{"formula": "(0001)-oriented Au2Sn3 surface", "sg": "P6_3/mmc, #194", "case": "6.6 Å film", "xc": "rev-vdW-DF2", "remark": "doubtful: it includes the strain energy of another functional's geometry", "surface energy [J m-2]": 0.6}
{"formula": "InO3Sc", "sg": "R3, #146", "case": "substitutional Ge impurity at the In site (site 1 of 2), 1 in 8", "xc": "DFT (PBEsol)", "calculated widest gap in the density of states around EF [eV]": 2.605, "calculated highest occupied to lowest unoccupied eigenvalue gap [eV]": 0.000}
{"formula": "Zn3Zr", "sg": "Pm-3m, #221", "case": "substitutional W impurity at the Zr site, 1 in 8", "xc": "DFT (PBEsol)", "electronic DOS in a window of about ±0.4 eV centered on the Fermi energy [states/eV per atom]": 0.574}
{"formula": "MgCd4Te5", "sg": "R3m", "xc": "MACE-MPA-0+D3(BJ) (machine-learned potential)", "volume [Å^3/atom]": 35}
{"formula": "(11-20)-oriented Li2Se2Sr surface", "sg": "P-3m1, #164", "case": "8.6 Å film", "xc": "r2SCAN meta-GGA", "surface energy [J m-2]": 0.6}
{"formula": "(100)-oriented K2PdS2 surface", "sg": "Immm, #71", "case": "5.4 Å film", "xc": "r2SCAN meta-GGA", "remark": "doubtful", "E_vac − EF [eV]": 2.7}
{"formula": "Ag4MnPt4", "sg": "Cm, #8", "xc": "DFT (PBEsol)", "electronic DOS in a window of about ±0.4 eV centered on the Fermi energy [states/eV per atom]": 0.551, "near-EF spin polarization [%]": 8.36, "maximum spin magnetic moment on a single atom [μ_B]": 3.813, "excess enthalpy over a mechanical mixture of I4/mmm MnPt8 and I4/mmm MnAg8 [meV atom⁻¹]": 2.709}
{"formula": "Al2CdSc", "sg": "I4/mmm, #139", "xc": "r²SCAN-L", "electronic DOS in a window of about ±0.4 eV centered on the Fermi energy [states/eV per atom]": 0.538}
{"formula": "IrPt2RhSc2Zn2", "sg": "P-4m2, #115", "xc": "OFR2", "remark": "doubtful: it includes the strain energy of another functional's geometry", "excess enthalpy over a mechanical mixture of F-43m ScRhPtZn and F-43m ScIrPtZn [meV atom⁻¹]": -0.548}
{"formula": "Ba2LaO6Ta", "sg": "R-3, #148", "case": "substitutional Cd impurity at the La site, 1 in 4", "xc": "mBEEF", "remark": "doubtful: it includes the strain energy of another functional's geometry", "substitution energy E_sub [eV]": 7.7}
{"formula": "SrHfPt", "sg": "P4/nmm", "case": "Sc substituting for Hf, 1 in 8", "xc": "r²SCAN-L", "remark": "doubtful: it includes the strain energy of another functional's geometry", "substitution energy E_sub [eV]": -0.3}
{"formula": "(010)-oriented AgF4Sc surface", "sg": "P2_1/c, #14", "case": "12.9 Å film", "xc": "AM05", "conduction band minimum below the vacuum level [eV]": 3.7}
{"formula": "Al9InSb10", "sg": "P1, #1", "case": "neutral missing Al atom (site 9 of 9), 40-atom cell, from the pure elements", "xc": "r2SCAN meta-GGA", "remark": "doubtful", "defect formation enthalpy ΔHf [eV]": 2.8}
{"formula": "monoclinic lanthanum tantalate", "case": "substitutional Sn impurity at the Ta site, 1 in 4", "xc": "r²SCAN+D3(BJ)", "M_tot per cell [μ_B]": 1, "maximum spin magnetic moment on a single atom [μ_B]": 0.190}
{"formula": "(0001)-oriented Al2ScSi2 surface", "sg": "P-3m1, #164", "case": "12.3 Å film", "xc": "DFT (PBEsol)", "remark": "doubtful", "electronic DOS in a window of about ±0.2 eV centered on the Fermi energy [states/eV per atom]": 0.452}
{"formula": "AlBiTe3", "sg": "P2_1/m, #11", "xc": "HSE06 hybrid DFT", "smallest interatomic separation [angstrom]": 2.542}
{"formula": "Ag4Ga3La2Zn", "sg": "P-4m2, #115", "xc": "DFT (PBEsol)", "electronic DOS in a window of about ±0.4 eV centered on the Fermi energy [states/eV per atom]": 0.640}
{"formula": "AuCu2", "sg": "I4_1/amd, #141", "xc": "r2SCAN meta-GGA", "volume [Å^3/atom]": 14}
{"formula": "Al6AsSb5", "sg": "P-62m, #189", "xc": "DFT (PBEsol)", "volume [Å^3/atom]": 22}
{"formula": "Ru2WZn", "sg": "Fm-3m, #225", "case": "neutral missing W atom, 32-atom cell", "xc": "DFT (PBEsol)", "electronic DOS in a window of about ±0.4 eV centered on the Fermi energy [states/eV per atom]": 0.543}
{"formula": "(110)-oriented Mg4Sn3Zn surface", "sg": "P4/mmm, #123", "case": "4.5 Å film", "xc": "HSE06 hybrid DFT", "E_vac − EF [eV]": 3.9}
{"formula": "titanite-type CaGe2O5", "sg": "C2/c, #15", "case": "substitutional Fe impurity at the Ge site (6-fold site), 1 in 8", "xc": "HSE06 hybrid DFT", "cell parameter a [angstrom]": 6.573, "lattice parameter b [angstrom]": 8.789, "unit-cell parameter c [angstrom]": 6.888, "average distance from the dopant site to its 6 nearest neighbors [angstrom]": 1.934, "relative change in volume per atom [%]": -0.144}
{"formula": "Cs2AgBiCl6 (cesium silver bismuth chloride)", "sg": "I4/m, #87", "case": "(100)-oriented surface, 15.1 Å film", "xc": "DFT (PBEsol)", "⟨dNN⟩ [angstrom]": 2.763, "extent of the slab's atomic coordinates along the surface normal [angstrom]": 14.18, "smallest interatomic separation [angstrom]": 2.417}
{"formula": "(100)-oriented AsNpS surface", "sg": "P4/nmm, #129", "case": "7.6 Å film", "xc": "DFT (PBEsol)", "surface energy [J m-2]": 1.3}
{"formula": "(311)-oriented fluorite calcium fluoride surface", "case": "8.2 Å film", "xc": "DFT-LDA", "remark": "doubtful: it includes the strain energy of another functional's geometry", "surface energy [J m-2]": 1.1, "experimental value": "CaF2 (Fm-3m): surface energy = 0.45 J/m² (experimental)"}
{"formula": "ilmenite-type ZnSnO3", "sg": "R-3", "case": "As substituting for Zn, 1 in 8", "xc": "DFT (PBEsol)", "substitution energy E_sub [eV]": 2.8}
{"formula": "F5MnSr", "sg": "C2/c, #15", "case": "substitutional Co impurity at the Mn site, 1 in 4", "xc": "DFT-LDA", "remark": "not the ground state; doubtful: the moment doesn't fit the electron count, so bands are partly filled on this k-mesh", "M_tot per cell [μ_B]": 15.33, "maximum spin magnetic moment on a single atom [μ_B]": 3.526}
{"formula": "AgCr2S4", "sg": "I4_1/amd, #141", "case": "substitutional Hg impurity at the Ag site, 1 in 4", "xc": "rMS-RPBEl", "electronic DOS in a window of about ±0.4 eV centered on the Fermi energy [states/eV per atom]": 0.338, "near-EF spin polarization [%]": 67.48, "M_tot per cell [μ_B]": 21.28, "maximum spin magnetic moment on a single atom [μ_B]": 2.903}
{"formula": "chalcopyrite silver gallium selenide", "xc": "HSE06 hybrid DFT", "calculated widest gap in the density of states around EF [eV]": 1.387, "calculated highest occupied to lowest unoccupied eigenvalue gap [eV]": 1.387, "experimental value": "band gap = 1.83 eV"}
{"formula": "TaCuZn2", "sg": "P4/mmm", "case": "(110) surface, 5.9 Å film", "xc": "HSE06 hybrid DFT", "calculated E_gap [eV]": 0.0}
{"formula": "chalcopyrite cadmium silicon phosphide", "case": "substitutional Be impurity at the Cd site, 1 in 8", "xc": "DFT (PBEsol)", "substitution energy E_sub [eV]": 0.0}
{"formula": "ClHg2O", "sg": "P-1, #2", "xc": "HISS", "calculated widest gap in the density of states around EF [eV]": 3.319, "calculated highest occupied to lowest unoccupied eigenvalue gap [eV]": 3.319}